First-principles data

[r2SCAN+rVV10] C11H10N4O3S2 (space group P-1, #2): conduction-band density-of-states effective mass = 11 m_e, effective density of states in the conduction band at 300 K = 8.6e+20 per cm³, energy separation to the next conduction band = 0.01 eV, m_h* = 11 m_e, DOS effective mass m*_DOS (holes) = 10 m_e, N_v at 300 K = 7.9e+20 per cm³
[r2SCAN] GdCu3(OH)6Cl3 (space group P-3m1, #164): conduction-band density-of-states effective mass = 10 m_e, effective density of states in the conduction band at 300 K = 8.4e+20 per cm³, energy separation to the next conduction band of the same spin = 0.08 eV, m_h* = 39 m_e, DOS effective mass m*_DOS (holes) = 16 m_e, N_v at 300 K = 1.6e+21 per cm³
[r2SCAN] Sr3LuRhO6 (space group R-3c, #167): conduction-band density-of-states effective mass = 15 m_e, effective density of states in the conduction band at 300 K = 1.5e+21 per cm³, energy separation to the next conduction band = 0.00 eV, m_h* = 2.3 m_e, DOS effective mass m*_DOS (holes) = 2.5 m_e, N_v at 300 K = 9.9e+19 per cm³
[r2SCAN] Sr2Pb2DyCu3O8 (space group P4/mmm, #123): conduction-band density-of-states effective mass = 1.5 m_e, effective density of states in the conduction band at 300 K = 4.8e+19 per cm³, energy separation to the next conduction band of the same spin = 0.00 eV, m_h* = 0.58 m_e, DOS effective mass m*_DOS (holes) = 2.7 m_e, N_v at 300 K = 1.1e+20 per cm³
[r2SCAN+rVV10] Li2InGaTe4 (space group I-4, #82): conduction-band density-of-states effective mass = 1.1 m_e, effective density of states in the conduction band at 300 K = 2.8e+19 per cm³, energy separation to the next conduction band = 0.03 eV, m_h* = 0.69 m_e, DOS effective mass m*_DOS (holes) = 0.76 m_e, N_v at 300 K = 1.7e+19 per cm³
[r2SCAN+rVV10] Cs5BrF4 (space group C2/m, #12): conduction-band density-of-states effective mass = 0.42 m_e, effective density of states in the conduction band at 300 K = 6.9e+18 per cm³, energy separation to the next conduction band = 0.83 eV, m_h* = 3.1 m_e, DOS effective mass m*_DOS (holes) = 8.3 m_e, N_v at 300 K = 6e+20 per cm³
[r2SCAN+rVV10] BaYAuSe2S (space group Cmcm, #63): conduction-band density-of-states effective mass = 0.81 m_e, effective density of states in the conduction band at 300 K = 1.8e+19 per cm³, energy separation to the next conduction band = 0.19 eV, m_h* = 0.56 m_e, DOS effective mass m*_DOS (holes) = 0.64 m_e, N_v at 300 K = 1.3e+19 per cm³
[r2SCAN+rVV10] LaHI2 (space group R3m, #160): conduction-band density-of-states effective mass = 2.4 m_e, effective density of states in the conduction band at 300 K = 9.6e+19 per cm³, energy separation to the next conduction band = 0.33 eV, m_h* = 1.6 m_e, DOS effective mass m*_DOS (holes) = 3.3 m_e, N_v at 300 K = 1.5e+20 per cm³
[r2SCAN+rVV10] SbPO2F6 (space group P-1, #2): conduction-band density-of-states effective mass = 0.96 m_e, effective density of states in the conduction band at 300 K = 2.3e+19 per cm³, energy separation to the next conduction band = 0.68 eV, m_h* = 35 m_e, DOS effective mass m*_DOS (holes) = 18 m_e, N_v at 300 K = 1.9e+21 per cm³
[r2SCAN+U] MnCr2VO6 (space group P1, #1): conduction-band density-of-states effective mass = 2.9 m_e, effective density of states in the conduction band at 300 K = 1.2e+20 per cm³, energy separation to the next conduction band of the same spin = 0.28 eV, spin splitting between the conduction band edges = 0.86 eV, m_h* = 2.9 m_e, DOS effective mass m*_DOS (holes) = 3.3 m_e
[r2SCAN+rVV10] C12H26Cl2N2O4Pd (space group P-1, #2): conduction-band density-of-states effective mass = 10 m_e, effective density of states in the conduction band at 300 K = 8e+20 per cm³, energy separation to the next conduction band = 2.88 eV, m_h* = 37 m_e, DOS effective mass m*_DOS (holes) = 13 m_e, N_v at 300 K = 1.2e+21 per cm³
[r2SCAN+rVV10] C22H22N2O6 (space group P-1): conduction-band density-of-states effective mass = 6.8 m_e, effective density of states in the conduction band at 300 K = 4.4e+20 per cm³, energy separation to the next conduction band = 0.32 eV, m_h* = 4.9 m_e, DOS effective mass m*_DOS (holes) = 5.1 m_e, N_v at 300 K = 2.9e+20 per cm³
[r2SCAN+U] YCoF6 (space group C2, #5): conduction-band density-of-states effective mass = 29 m_e, effective density of states in the conduction band at 300 K = 4e+21 per cm³, energy separation to the next conduction band of the same spin = 0.17 eV, m_h* = 13 m_e, DOS effective mass m*_DOS (holes) = 9.7 m_e, N_v at 300 K = 7.6e+20 per cm³
[r2SCAN] NaAlSi3O8 (space group Pc): conduction-band density-of-states effective mass = 0.50 m_e, effective density of states in the conduction band at 300 K = 8.9e+18 per cm³, energy separation to the next conduction band = 2.07 eV, m_h* = 9.7 m_e, DOS effective mass m*_DOS (holes) = 9.3 m_e, N_v at 300 K = 7.1e+20 per cm³
[r2SCAN] InGaWO6 (space group P-31c): conduction-band density-of-states effective mass = 3.1 m_e, effective density of states in the conduction band at 300 K = 1.4e+20 per cm³, energy separation to the next conduction band = 0.05 eV, m_h* = 4.1 m_e, DOS effective mass m*_DOS (holes) = 15 m_e, N_v at 300 K = 1.5e+21 per cm³
[r2SCAN] Cs2SrV4O12 (space group P4/mmm, #123): conduction-band density-of-states effective mass = 2.8 m_e, effective density of states in the conduction band at 300 K = 1.2e+20 per cm³, energy separation to the next conduction band = 0.05 eV, m_h* = 3.6 m_e, DOS effective mass m*_DOS (holes) = 3.5 m_e, N_v at 300 K = 1.6e+20 per cm³
[r2SCAN] Er5O4(SeO3)2Cl3 (space group C2/m): conduction-band density-of-states effective mass = 3.5 m_e, effective density of states in the conduction band at 300 K = 1.6e+20 per cm³, energy separation to the next conduction band = 0.26 eV, m_h* = 1.9 m_e, DOS effective mass m*_DOS (holes) = 7.0 m_e, N_v at 300 K = 4.7e+20 per cm³
[r2SCAN] melanothallite (Cu2OCl2): conduction-band density-of-states effective mass = 13 m_e, effective density of states in the conduction band at 300 K = 1.2e+21 per cm³, energy separation to the next conduction band of the same spin = 0.00 eV, m_h* = 5.3 m_e, DOS effective mass m*_DOS (holes) = 6.5 m_e, N_v at 300 K = 4.1e+20 per cm³
[r2SCAN+rVV10] BaUP2S8 (space group P42/mbc, #135): conduction-band density-of-states effective mass = 8.2 m_e, effective density of states in the conduction band at 300 K = 5.9e+20 per cm³, energy separation to the next conduction band of the same spin = 0.00 eV, spin splitting between the conduction band edges = 0.88 eV, m_h* = 13 m_e, DOS effective mass m*_DOS (holes) = 7.6 m_e
[r2SCAN+U] MnGaF5 (space group Immm, #71): conduction-band density-of-states effective mass = 0.51 m_e, effective density of states in the conduction band at 300 K = 9.1e+18 per cm³, energy separation to the next conduction band of the same spin = 1.64 eV, m_h* = 5.2 m_e, DOS effective mass m*_DOS (holes) = 6.5 m_e, N_v at 300 K = 4.2e+20 per cm³
[r2SCAN+U] CdMn2TiO6 (space group R3, #146): conduction-band density-of-states effective mass = 5.2 m_e, effective density of states in the conduction band at 300 K = 3e+20 per cm³, energy separation to the next conduction band of the same spin = 0.31 eV, spin splitting between the conduction band edges = 1.13 eV, m_h* = 1.3 m_e, DOS effective mass m*_DOS (holes) = 3.5 m_e
[r2SCAN+rVV10] copper selenite (space group P21/c, #14): conduction-band density-of-states effective mass = 25 m_e, effective density of states in the conduction band at 300 K = 3.1e+21 per cm³, energy separation to the next conduction band of the same spin = 0.00 eV, m_h* = 8.5 m_e, DOS effective mass m*_DOS (holes) = 9.1 m_e, N_v at 300 K = 6.9e+20 per cm³
[r2SCAN] Li2BiPuO6 (space group R-3, #148): conduction-band density-of-states effective mass = 2.3 m_e, effective density of states in the conduction band at 300 K = 8.7e+19 per cm³, energy separation to the next conduction band of the same spin = 0.11 eV, m_h* = 3.0 m_e, DOS effective mass m*_DOS (holes) = 15 m_e, N_v at 300 K = 1.5e+21 per cm³
[r2SCAN+rVV10] Li2SnGeCl6 (space group R3): conduction-band density-of-states effective mass = 3.4 m_e, effective density of states in the conduction band at 300 K = 1.6e+20 per cm³, energy separation to the next conduction band = 0.43 eV, m_h* = 8.5 m_e, DOS effective mass m*_DOS (holes) = 13 m_e, N_v at 300 K = 1.1e+21 per cm³
[r2SCAN] Na2Al2ZrS6 (space group C2/m, #12): conduction-band density-of-states effective mass = 5.4 m_e, effective density of states in the conduction band at 300 K = 3.2e+20 per cm³, energy separation to the next conduction band = 0.13 eV, m_h* = 0.78 m_e, DOS effective mass m*_DOS (holes) = 1.7 m_e, N_v at 300 K = 5.5e+19 per cm³
[r2SCAN+rVV10] NaLiZn2Cl6 (space group C2/c): conduction-band density-of-states effective mass = 0.48 m_e, effective density of states in the conduction band at 300 K = 8.2e+18 per cm³, energy separation to the next conduction band = 0.91 eV, m_h* = 2.2 m_e, DOS effective mass m*_DOS (holes) = 5.3 m_e, N_v at 300 K = 3e+20 per cm³
[r2SCAN+rVV10] N2SeS2O2 (space group C2/c, #15): conduction-band density-of-states effective mass = 8.5 m_e, effective density of states in the conduction band at 300 K = 6.2e+20 per cm³, energy separation to the next conduction band = 0.00 eV, m_h* = 1.4 m_e, DOS effective mass m*_DOS (holes) = 1.6 m_e, N_v at 300 K = 4.9e+19 per cm³
[r2SCAN] K4Er3ScO8 (space group R-3m, #166): conduction-band density-of-states effective mass = 1.1 m_e, effective density of states in the conduction band at 300 K = 2.7e+19 per cm³, energy separation to the next conduction band = 0.03 eV, m_h* = 1.9 m_e, DOS effective mass m*_DOS (holes) = 3.8 m_e, N_v at 300 K = 1.9e+20 per cm³
[r2SCAN] CsSeO2Cl (space group P21/m): conduction-band density-of-states effective mass = 2.8 m_e, effective density of states in the conduction band at 300 K = 1.2e+20 per cm³, energy separation to the next conduction band = 0.01 eV, m_h* = 1.3 m_e, DOS effective mass m*_DOS (holes) = 5.6 m_e, N_v at 300 K = 3.3e+20 per cm³
[r2SCAN+U] CuFeO(PO4) (space group Pnma, #62): conduction-band density-of-states effective mass = 13 m_e, effective density of states in the conduction band at 300 K = 1.2e+21 per cm³, energy separation to the next conduction band of the same spin = 0.07 eV, m_h* = 5.5 m_e, DOS effective mass m*_DOS (holes) = 5.1 m_e, N_v at 300 K = 2.9e+20 per cm³
[r2SCAN+rVV10] Cs4Ca3InCl12 (space group Im-3m): conduction-band density-of-states effective mass = 3.5 m_e, effective density of states in the conduction band at 300 K = 1.7e+20 per cm³, energy separation to the next conduction band of the same spin = 2.68 eV, m_h* = 2.7 m_e, DOS effective mass m*_DOS (holes) = 4.5 m_e, N_v at 300 K = 2.4e+20 per cm³
[r2SCAN] Ba2AgPuO6 (space group I4/m, #87): conduction-band density-of-states effective mass = 9.0 m_e, effective density of states in the conduction band at 300 K = 6.8e+20 per cm³, energy separation to the next conduction band of the same spin = 0.00 eV, m_h* = 2.6 m_e, DOS effective mass m*_DOS (holes) = 4.1 m_e, N_v at 300 K = 2.1e+20 per cm³